Calculated properties

Task: estimate the HISS result for MnBiO₄(110) surface (I4₁/amd, no. 141) (t_film = 7.7 Å).
Answer: maximum spin magnetic moment on a single atom 2.465 μ_B

Q: What does TASK give for CsK₂Br₃ (Immm, no. 71) (remark: doubtful)?
A: The hole effective mass (harmonic mean over directions) is 2.099 m₀.

Q: What does GGA-PBEsol give for Ti₂VIr₃(101) surface (P4/mmm, no. 123) (t_film = 11.0 Å)?
A: The E_surf is 2.64 J/m2.

Task: estimate the r²SCAN+rVV10 result for BaCuMnSe₃(110) surface (Cmcm, no. 63) (t_film = 7.6 Å).
Answer: magnetic moment 0.67 μB/atom